Calculated properties

- orthorhombic BaSrCu₄ in Immm: DFT (r2SCAN) lowest optical phonon at the zone centre (negative if imaginary) 61.97 cm⁻¹